compound, case, functional, remark, result
amorphous SiBCN with 8% H (modelled as Si28B24N54C8H10), "reaction B-N + NH3 → B-NH2 + H-N of one molecule with one B-N bond, at one 1.46 Å bond picked for a low transition state, with the attacked B bonded to 1 N and 2 C, and the leaving N to 1 B and 2 Si at angles of 98° and 130° to the bond, with the molecule beside it, before it reacts", r²SCAN+rVV10, the glass is a bond-switching model, partial charge of the attacked boron from Bader analysis 1.93 e; AIM charge on the departing nitrogen atom -2.31 e; QTAIM charge of the molecule's N atom -1.44 e; Bader charge on the transferred H atom 0.44 e
one N atom replacing one O atom in a-InGaZnO4 cooled at a rate of 270 K ps⁻¹, O site originally coordinated by two Zn at 1.87 and 1.98 Å and two In at 2.08 and 2.22 Å, HSE06, "a learned potential made the glass; not checked against measurements, and a related check on crystals missed; one site in one model", "energy change on filling the oxygen vacancy from ½N2 (charge 0 before and -1 after, Fermi level at the conduction band edge, negative if favourable) 0.29 eV; energy change on filling the oxygen vacancy from ½N2 (charge +2 before and -1 after, Fermi level at the conduction band edge, negative if favourable) -0.42 eV"
amorphous indium-zinc oxide (1:1 In:Zn), "In atom (bonded to 5 O; 3.46 Å from the defect) at an O vacancy (charge 0; the missing O was bonded to 3 In and 1 Zn; nearest metals Zn at 1.9 Å, In at 2.1 Å, In at 2.2 Å, In at 2.7 Å and Zn at 3.3 Å)", r²SCAN, "such values missed their lab check, which had only other elements; a learned potential made the glass; the structure isn't a minimum in HSE06; it may ionize in a larger cell", ¹¹⁵In NQCC (C_Q) 200 MHz; EFG tensor asymmetry 0.18
"SiH2(SiH3)-SiH3 + HO2⁻ reaction in water (Si–Si bond oxidation, silicon cluster model)", "stepwise oxidation mechanism, 3 additional explicit waters, etchant concentration 1 mol/L", ωB97M-V/SMD//B3LYP-D4, this method missed its lab check, "G(reactant complex) − G(separated reactants) at 25 °C 25.7 kJ mol⁻¹; Gibbs energy of activation Δ‡G for TS1 measured from the isolated reactants (formation of the Si-O bond, 25 °C) 28.0 kJ mol⁻¹; Gibbs energy of the uncleaved intermediate referenced to infinitely separated reactants at 25 °C 18.5 kJ mol⁻¹; relative Gibbs energy of TS2 at 25 °C (forming Si–O, breaking Si–Si and O–O, separated reactants = 0) 48.7 kJ mol⁻¹; relative Gibbs energy of the post-reaction complex (25 °C, separated reactants as zero) -493.2 kJ mol⁻¹"
free-standing (010) slab of monoclinic (P21/c) HfO2 with 6 cation layers, after adsorption of 1 H2O per 26 Å² on each of the two surfaces, HSE06 on r²SCAN+rVV10 geometries, this method missed its lab check; sensitive to the arrangement of H; the k-mesh can miss a band edge, "ionization energy from the bulk VBM at the surface with the higher vacuum level 7.85 eV; IP (bulk VBM, lower-vacuum-level side) 7.54 eV"
"SiCl4/Si(111):F, with each top-layer Si bonded to a single F", "adsorbed as the whole molecule, 0.87 per square nanometre", RPA+rSE@PBEsol//r²SCAN+rVV10, not checked against measurements; an idealized termination, "adsorption energy, defined as E(adsorbate/surface) − E(surface) − E(free adsorbate) -0.25 eV"
isolated neutral Kr–Rb diatomic system, "zero of energy at infinitely separated atoms, lowest electronic state obtained", scalar-relativistic Hartree-Fock, not checked against measurements, E_int at R = 0.7 Å 680.9 eV; E_int at R = 0.8 Å 429.5 eV; E_int at R = 0.9 Å 287.0 eV; E_int at R = 1 Å 197.3 eV; E_int at R = 1.1 Å 138.1 eV; E_int at R = 1.2 Å 98.70 eV
amorphous SiO2 with 4.1 OH per nm², "bis(acetylacetonato)dicarbonylruthenium adsorbed, 1.45 nm² cell, gas at 10 Pa", transition-state theory on r²SCAN+rVV10, not checked against measurements; one patch of a glass that a learned potential made; the slab has a lower form, "log10(θ) at adsorption-desorption equilibrium for the intact molecule, 250 °C, reactions ignored -4.5"
sulfur substituted for aluminum at the (101)[010] symmetrical tilt grain boundary in theta-CuAl2, "solute replacing Al at 0.3 Å from the GB plane, coverage of 1 atom per 0.92 nm²", r²SCAN, not checked against measurements; a lower structure of the clean boundary exists; the solute relaxes over 1 Å off that site, "solute binding energy relative to a substitutional site in bulk CuAl2, negative if bound -0.04 eV"
4H-SiC (P63mc) with a substitutional P concentration of 1.0×10²¹/cm³ (2.08% of Si lattice sites), "r2SCAN cell dimensions of the dopant-free crystal, periodic neutral dopants, k site 4-fold coordinated by C, local point group 3m, spin-orbit effects excluded", TASK on r²SCAN geometries, "the same calculation in HSE06 missed its lab check; another form is close in energy, and other methods may prefer it", Fermi energy E_F above the valence-band maximum (VBM) 3.301 eV; electron optical effective mass 0.423 m_e; unscreened free-carrier plasma energy 1.81 eV
"Pca21 Y:ZrO2 (12.5% Y on the cation sublattice, 3.12% compensating V_O on the O sublattice, dopants filling adjacent (001) cation planes in sequence)", fully relaxed Zr28Y4O62 supercell, r²SCAN+rVV10, the polar phase is strongly distorted, mean Bader charge on Y atoms 2.25 e; mean Bader charge on Zr atoms 2.68 e; mean Bader charge on O atoms -1.36 e
electron-induced heterolytic dissociation MnI(CO)4 → MnI(CO)3⁻ + CO⁺ in the gas phase, -, PBE0-D3(BJ)//ωB97X-D3(BJ), not checked against measurements; the double hybrid and the other functionals disagree, minimum energy thermochemically required for the reaction at 0 K 12.95 eV